Ni₄Ru₃Al (Pmmm), biaxially strained by -1.5% in the (001) plane / DFT-r2SCAN / longest distance from Al to its first shell of neighbours: 2.589 Å / strain normal to the (001) plane: 1.782 %